Within r2SCAN, AlHfTaN$_4$ (P4$_1$22, No. 91) is found to have a net magnetic moment μ of 0.00 μB/atom.
CuTa$_{12}$Mo$_{11}$O$_{48}$ (Cmmm, No. 65) was studied in r²SCAN+U, where its net magnetic moment μ equals 0.00 μB/atom.
Within r2SCAN, tetragonal K2MgSiTe2S2 (P-421m, tetragonal) is found to have a net magnetic moment μ of 0.00 μB/atom.
Within r²SCAN+rVV10, AcBiO$_2$Te (Cmcm, No. 63) is found to have a net magnetic moment μ of 0.00 μB/atom.
Ni$_{12}$Pd$_4$B (Cmcm, No. 63) was studied in r2SCAN (remark: the magnetic order is undecided), where its net magnetic moment μ equals 0.00 μB/atom.
BaBi$_2$Ru$_8$O$_{24}$ (R-3, No. 148) was studied in r²SCAN+rVV10, where its net magnetic moment μ equals 0.00 μB/atom.
ordered Sn$_{0.125}$Si$_{0.875}$ (Cmcm, No. 63) was studied in r²SCAN+rVV10, where its net magnetic moment μ equals 0.00 μB/atom.
Within r2SCAN, Hf$_2$Pt$_2$AlSb (P-4m2, No. 115) is found to have a net magnetic moment μ of 0.00 μB/atom.
Within HSE06, Y$_7$TiGeW$_7$O$_{32}$ (P1, No. 1) (remark: the magnetic order is undecided) is found to have a net magnetic moment μ of 0.02 μB/atom.
RbHf$_6$N$_8$ (P2/m, No. 10) was studied in r2SCAN, where its net magnetic moment μ equals 0.00 μB/atom.
AgAl2F7 (P-1) was studied in r2SCAN, where its net magnetic moment μ equals 0.00 μB/atom.
CsSc7Ir6Pt2Al3Te2 (Pmmm) was studied in r2SCAN, where its net magnetic moment μ equals 0.00 μB/atom.
Y$_5$ZrGe$_3$Se$_3$ (Cm, No. 8) was studied in r2SCAN, where its net magnetic moment μ equals 0.00 μB/atom.
Ba$_2$CaTi$_3$O$_9$ (P3m1, No. 156) was studied in HSE06, where its net magnetic moment μ equals 0.00 μB/atom.
Within r²SCAN+rVV10, Cd(NH3)4C2O4 (P-1) is found to have a net magnetic moment μ of 0.00 μB/atom.
CaCdPd2Sn4O12 (Pmmm) was studied in r²SCAN+rVV10, where its net magnetic moment μ equals 0.00 μB/atom.